Simulation summary

## Rb₂LiAlF₆ in P3̄m1
LDA results
remark: doubtful
hole eff. mass (directional harmonic avg.): 7.114 m0

## Sc₃YAl₂N₆ in P3̄m1
TASK results
hole eff. mass (directional harmonic avg.): 0.453 m0

## Ge₂O₃ in P2₁/c
BLYP results
hole eff. mass (directional harmonic avg.): 1.806 m0

## Ca₂CdS₃ in Immm
vdW-DF3-opt2 results
remark: doubtful
hole eff. mass (directional harmonic avg.): 0.605 m0

## ordered Mg₀.₂₅Zn₀.₇₅S₀.₂₅Te₀.₇₅ in Pmm2
PBEsol results
remark: doubtful
hole eff. mass (directional harmonic avg.): 0.389 m0

## KHBr₂ in I4/mcm
HLE17 results
remark: doubtful
hole eff. mass (directional harmonic avg.): 1.419 m0

## Cu₂HgI₄ (cuprous mercuric iodide) in P4̄2m
PBEsol results
hole eff. mass (directional harmonic avg.): 0.368 m0
Voigt–Reuss–Hill shear modulus: 10.15 GPa
E_Hill: 26.55 GPa
elastic modulus C11: 32.86 GPa
elastic modulus C12: 21.18 GPa

## Ba₂SrS₃ in P3̄m1
GLLB-SC results
hole eff. mass (directional harmonic avg.): 0.693 m0

## CsO₄I in I4₁/amd
PBEsol results
hole eff. mass (directional harmonic avg.): 4.154 m0
highest zone-center phonon frequency of the computed cell: 841.6 cm^-1

## Al₄NP₃ in Cm
vdW-DF-cx results
hole eff. mass (directional harmonic avg.): 0.370 m0

## GaIn2B2As5 in Cm
r2SCAN results
hole eff. mass (directional harmonic avg.): 0.114 m0
highest zone-center phonon frequency of the computed cell: 561.3 cm^-1
mixing energy relative to GaB₄As₅ and GaIn₄As₅ in the Cm structure: 181.3 meV/atom

## KGaGeS₄ in I4̄
LDA results
hole eff. mass (directional harmonic avg.): 1.819 m0
Voigt–Reuss–Hill shear modulus: 15.33 GPa
E_Hill: 38.73 GPa
elastic modulus C11: 56.76 GPa
elastic modulus C12: 15.35 GPa

## Rb₄RuO₄ in C2/m
HSE06 results
remark: doubtful
hole eff. mass (directional harmonic avg.): 5.354 m0

## K₂ZnCdSTe₂ in Cm
TASK results
hole eff. mass (directional harmonic avg.): 0.651 m0

## ordered Mg₀.₇₅Hg₀.₂₅S₀.₅Se₀.₅ in Pmm2
BLYP results
remark: doubtful
hole eff. mass (directional harmonic avg.): 0.886 m0

## TiSnPtS₆ in P3m1
LDA results
remark: doubtful: the gap is so narrow that the bands may be inverted
hole eff. mass (directional harmonic avg.): 1.481 m0

## Ba2SrPbTe4 in P2/m
LDA results
hole eff. mass (directional harmonic avg.): 0.554 m0

## Cs₃SbF₆ in R3
PBEsol+D3 results
remark: doubtful
hole eff. mass (directional harmonic avg.): 3.810 m0

## ordered Cd₀.₄Zn₀.₆S₀.₄Te₀.₆ in R3m
r²SCAN+D4 results
hole eff. mass (directional harmonic avg.): 0.297 m0

## PtNiO₄ in C2/m
SCAN+rVV10 results
hole eff. mass (directional harmonic avg.): 1.177 m0

## Hf₂PtS₆ in P3̄m1
LDA results
hole eff. mass (directional harmonic avg.): 1.071 m0

## HfZrPtS₆ in Cm
optB88-vdW results
hole eff. mass (directional harmonic avg.): 0.701 m0

## Rb₄AgH₅ in R3̄m
r²SCAN+D3(BJ)-ATM results
hole eff. mass (directional harmonic avg.): 1.186 m0

## GaAl₆P₄As₃ in R3m
rev-vdW-DF2 results
hole eff. mass (directional harmonic avg.): 0.337 m0